Calculated properties

| compound | case | method | effective coordination number of Al | mean bond length of Al [Å] | effective coordination number of Hf | mean bond length of Hf [Å] | effective coordination number of O | mean bond length of O [Å] |
|---|---|---|---|---|---|---|---|---|
| antipolar orthorhombic (Pbca) HfO2 with Al on 12.5% of the cation sites and compensating vacancies on 3.12% of the O sites, with the dopants filling adjacent cation planes in turn, normal to the polar phase's c axis | stress-free, Hf28Al4O62 cell | r2SCAN+rVV10 | 5.2 | 1.918 | 6.7 | 2.125 | 3.3 | 2.093 |